First-principles data

* Li2MnSiO4 [No. 31]: DFT (r2SCAN) formation energy per atom -2.55 eV/atom
* β-B2O3: DFT (PBE) formation energy per atom -2.33 eV/atom [lab value: B2O3 (phase not stated): formation enthalpy -1273 kJ/mol, or -2.639 eV/atom (298 K)]
* Tl2Ag2TeS [No. 26]: r2SCAN+rVV10 cell volume per atom 25.2 Å3/atom
* Mn2TeO6 [No. 18], transition: Curie: r2SCAN+U fit to orders Curie-Weiss temperature from energy mapping 318 K, width of the magnon spectrum from mapping the energies of magnetic orders onto a spin model 94 meV, D_sw (energy-mapping method) 106 meV Å²
* Li2MoCl4 [P4/mcc]: r2SCAN+U+rVV10 cell volume per atom 22.8 Å3/atom
* U2O5 [No. 12]: r2SCAN+U shear elastic modulus 57.1 GPa, modulus of elasticity 155 GPa
* Mn2NiIr [No. 47]: DFT (r2SCAN) formation energy per atom -0.36 eV/atom
* Cd3U2Cl12 [P-3]: r2SCAN+rVV10 (remark: the magnetic order is undecided) magnetic moment per atom 0.00 Bohr magnetons per atom